{"compound": "orthorhombic Ni2Si", "space_group": "Pnma", "system": "freestanding 0.76-nm-diameter nanowire oriented along the [001] direction, 30-atom Ni20Si10 repeat unit, axial transport at 300 K", "method": "RPBE on rescaled r2SCAN geometries", "remark": "not checked against measurements", "ballistic conductance (Fermi level shifted by -0.2 eV) [G₀]": 3.29, "ballistic conductance (Fermi level shifted by -0.1 eV) [G₀]": 3.08, "ballistic conductance (Fermi level shifted by +0.1 eV) [G₀]": 2.85, "ballistic conductance (Fermi level shifted by +0.2 eV) [G₀]": 3.09}
{"compound": "Si", "system": "(Pt_Si–Sn_Si) defect complex, charge +1, spin 1/2, about Cs symmetry, nucleus: Si with 4 Si at 2.35 Å, 3.76 Å from the atom with the most spin, mean of 2 alike", "method": "HSE", "remark": "the isotropic part lacks core polarization", "isotropic ²⁹Si hyperfine coupling a [MHz]": -16.2, "axial ²⁹Si hyperfine coupling b (A∥ = a + 2b) [MHz]": -4.07}
{"compound": "SiH3SiH* → SiH3* + SiH* on Si/Ti-terminated Ti5Si3(0001)", "method": "optB88-vdW//rev-vdW-DF2", "remark": "the same calculation in rev-vdW-DF2 missed its lab check; the program warned about an electronic state; an earlier saddle may be higher", "activation barrier from the adsorbed reactant [eV]": 0.32}
{"compound": "vacancy-compensated Be-doped Pca2₁ ZrO2, Be on 3.12% of cation sites and vacancies on 1.56% of O sites", "system": "(111) film, 0% biaxial strain, Zr31BeO63 SQS cell, homogeneous polarization switching via the tetragonal phase", "method": "r2SCAN+rVV10", "remark": "not checked against measurements", "switching barrier [meV per formula unit]": 22.8, "energy of the reversed state relative to the start, with the dopants left in place [meV per formula unit]": 4.8, "spontaneous polarization (half the charge switched along c) [μC/cm²]": 49.3, "spontaneous polarization (normal to the film) [μC/cm²]": 28.8}
{"compound": "amorphous Ga-Zn mixed oxide with a molar Ga-to-Zn ratio of 2:1", "system": "Ga atom (neighbours O at 1.82, 1.84, 1.86 and 1.90 Å; nearest metal Ga at 3.02 Å; 2.58 Å from the defect) at interstitial H (charge +1; as a hydroxyl; nearest metals Ga at 2.4 Å, Zn at 2.5 Å, Ga at 2.5 Å, Ga at 2.6 Å and Zn at 3.3 Å)", "method": "LAK on r2SCAN geometries", "remark": "such values missed their lab check; a learned potential made the glass", "quadrupole coupling C_Q of ⁷¹Ga [MHz]": 20.9, "field-gradient asymmetry η": 0.68}
{"compound": "LuSi", "space_group": "Cmcm", "system": "interstitial C next to a vacancy of Lu, in a hole beside the vacant site", "method": "PBEsol + defect scattering theory", "remark": "not checked against measurements; probably only metastable against splitting into two defects", "residual resistivity in the dilute limit (averaged over directions) [μΩ cm per at.%]": 76.2}
{"compound": "the reaction Ni(CH2CHCH2)2* → Ni(CH2CHCH2)(CH2CHCH)* + H* on Al/Ni-terminated NiAl(110) precovered with 5.3 C2H5 per nm²", "system": "0.94 nm² cell", "method": "optB88-vdW//rev-vdW-DF2", "remark": "the same calculation in rev-vdW-DF2 missed its lab check on clean surfaces' barriers; the layer has a lower arrangement that the search missed; the layer rearranges into a higher form than its reference, and a lower one may exist; it binds differently on the clean surface", "energy of the transition state less that on the clean surface, both relative to the gas [eV]": 1.46}
{"compound": "the reaction H2* → 2 H* on Ir(211) precovered with 2.2 (MeCp) per nm²", "system": "1.82 nm² cell", "method": "harmonic transition-state theory on optB88-vdW//rev-vdW-DF2", "remark": "the same calculation in rev-vdW-DF2 missed its lab check on clean surfaces' barriers; it may split as it lands; the barrier may be too high, as the path starts above the reactants' lowest state; the saddle is mainly another motion than the bond's breaking", "log10 of the forward rate constant in s⁻¹ (200 °C)": 7.5, "log10 of the forward rate constant in s⁻¹ (300 °C)": 8.2, "log10 of the forward rate constant in s⁻¹ (400 °C)": 8.7}
{"compound": "polar orthorhombic Hf0.5Zr0.5O2 whose cation sites are 6.25% La and 3.12% Ce, with 1.56% of the O sites vacant to compensate", "system": "σ = 0, one Zr15Hf14La2CeO63 SQS supercell, coherent polarization reversal with polar/spacer layer exchange", "method": "LDA", "remark": "the same calculation in r2SCAN+rVV10 missed its lab check; real films switch at far lower fields", "intrinsic coercive field from the path's steepest slope (forward) [MV/cm]": 8.2, "intrinsic coercive field from the path's steepest slope (backward) [MV/cm]": 6.5}
{"compound": "SrF2(111) slab", "system": "reaction Sr(CO)* + 2 F* → Sr vacancy + SrF2(CO)(g) at a top Sr atom (originally bonded to 7 F), A = 1.29 nm² per surface cell", "method": "ωB97M-V//r2SCAN+rVV10", "remark": "not checked against measurements", "desorption energy of the etch product [eV]": 6.81}
{"compound": "β-Si3N4(0001) (NH2: 6.0 nm⁻², NH: 6.0 nm⁻²)", "system": "etch step (*N)2(*NH)Si(OCH3) + HF(g) + H2O(g) → (*N)2(*NH)SiF + CH3OH(g) + H2O(g) (HF replacing OCH3, with H2O as the proton's relay), 1.50 nm² slab model", "method": "transition-state theory on HSE06-D3(BJ)//r2SCAN+rVV10", "remark": "r2SCAN+rVV10 missed its lab check on barriers; a lower path may exist; a proton is already shared or passed in the adsorbed state", "log10 of the rate constant of crossing the barrier in s⁻¹ (from the adsorbed state, 25 °C)": -22.7, "log10 of the rate constant of crossing the barrier in s⁻¹ (from the adsorbed state, 250 °C)": -8.3, "log10 of the rate constant of crossing the barrier in s⁻¹ (from the adsorbed state, 600 °C)": -0.7}
{"compound": "cubic Ni", "space_group": "Fm-3m", "system": "step edge parallel to [011] between (100) terraces, no reconstruction, monolayer-high, from the (3 -1 1) vicinal surface with 3.7 Å wide terraces", "method": "RPBE on rescaled PBEsol geometries", "remark": "the same calculation in r2SCAN+rVV10 missed its lab check", "step formation energy per period [meV]": 164, "step formation energy per length [meV/Å]": 65.4}